First-principles data

1. hexagonal ordered Ba$_{0.25}$Ca$_{0.75}$O (P6$_3$/mmc, No. 194): PET-OMat-S+D3(BJ) (machine-learned potential) (remark: doubtful: the cell and its end members may not have kept one structure) excess enthalpy over a mechanical mixture of P63/mmc BaO and P63/mmc CaO 168.3 meV atom⁻¹